First-principles data

compound, space group, case, theory, remark, work function [eV]
Pt3Se4Te2, -, "neutral Se vacancy (site 1 of 4) in a sheet, 27-atom cell", DFT-r2SCAN, doubtful, 4.80
Sc4AsSe3(100) surface, "I4/mmm, No. 139", slab thickness = 5.4 Å, DFT-r2SCAN, -, 3.33
Ni6In2N(111) surface, "Fm-3m, No. 225", slab thickness = 8.7 Å, DFT (LDA), -, 4.87
Co2AgCu(100) surface, "I4/mmm, No. 139", slab thickness = 7.1 Å, vdW-DF, -, 4.18
CoPt2Cu(110) surface, "P4/mmm, No. 123", slab thickness = 5.7 Å, DFT-HSE06, "doubtful: the cells may be in different spin or electronic states, so their differences needn't come from the stated change", 4.90
Ca6ZnAl, I4/mmm, "(100) surface, 5.3 Å film", DFT-HSE06, -, 2.96
Mg3IrAu2(110) surface, "P4/mmm, No. 123", slab thickness = 4.4 Å, DFT-r2SCAN, -, 3.65
PdCuBr6, "C2/m, No. 12", "2D sheet, number of layers: 1", DFT (LDA), doubtful, 6.18
Pd3AuBi6Sb2(0001) surface, "R-3, No. 148", slab thickness = 4.0 Å, r²SCAN+SOC, "doubtful: the cells may differ in a second way, such as a distortion that only some of them made, so their differences needn't come from the stated change", 3.94
Zr2Zn3(100) surface, "P4/mbm, No. 127", slab thickness = 12.9 Å, DFT-r2SCAN, -, 3.29
MnNi5, -, "(10-10) film, about 7 Å thick ({11-20} on the underlying hexagonal axes), with Pd for the outermost Ni", HISS, doubtful, 4.41
Ir2In3, -, "slab model of the (0001) surface, with a thickness of about 11 Å", HISS, -, 4.46
ScPdIn2, -, "slab model of the (001) surface, ca. 11 Å thick, in the ordered crystal's own setting, outermost In sites occupied by Al", DFT-PBEsol, -, 4.14
WIrRh, -, "(010) film, about 9 Å thick (on the ordered crystal's own axes), with Co for the outermost Ir", DFT-r2SCAN, doubtful, 4.80
Ti2WAl, P4/mmm, "(110) surface, 11.4 Å film", DFT-r2SCAN, -, 4.59
Y4AgIn(110) surface, "P4/mmm, No. 123", slab thickness = 5.0 Å, HISS, -, 3.11
CoNi2Zn(11-20) surface, "R-3m, No. 166", slab thickness = 3.8 Å, DFT-HSE06, "doubtful: the run may have ended in a false, metastable or unconverged electronic or spin state", 3.85
IrSbAs, -, "(001) film, about 9 Å thick (on the ordered crystal's own axes), with P for the outermost As", vdW-DF-cx, -, 4.70
Ag4Zn2Ga5, C2/m, "(001) surface, 18.9 Å film", DFT-r2SCAN, -, 4.40
Mn2Co2SiGe, P-6m2, "(11-20) surface, 7.9 Å film", DFT (LDA), -, 5.04
VIrGa(10-10) surface, "P-62m, No. 189", slab thickness = 6.2 Å, r²SCAN+rVV10, -, 4.72
BaLaAu4(100) surface, "I-4m2, No. 119", slab thickness = 8.4 Å, DFT-PBEsol, -, 3.14
YAg2Al(110) surface, "Fm-3m, No. 225", slab thickness = 7.1 Å, DFT-HSE06, -, 3.72
Sr6GeN2(110) surface, "C2/m, No. 12", slab thickness = 9.5 Å, rev-vdW-DF2, -, 2.18
LaYAgCu(110) surface, "F-43m, No. 216", slab thickness = 10.2 Å, r²SCAN+SOC, -, 2.99
La2WMoC3, Cm, "(010) surface, 8.5 Å film", BEEF-vdW, -, 3.21
RhAsS(010) surface, "Pmn21, No. 31", slab thickness = 9.4 Å, DFT-PBEsol, doubtful, 4.65
La2RuSi(11-20) surface, "R3m, No. 160", slab thickness = 4.2 Å, DFT-r2SCAN, -, 3.25
RhSn4(110) surface, "Ccce, No. 68", slab thickness = 11.1 Å, DFT-PBEsol, -, 4.23
Hf3Ge2(101) surface, "P4/mbm, No. 127", slab thickness = 6.5 Å, DFT-PBEsol, -, 3.77
Sc3SeS2, Immm, "(001) surface, 22.2 Å film", optB86b-vdW, -, 3.27
WRu3Al2, -, "slab model of the (110) surface, slab thickness ca. 8 Å, Miller indices {110} in the underlying cubic lattice, Ga substitution at the outermost Al positions", HISS, -, 4.97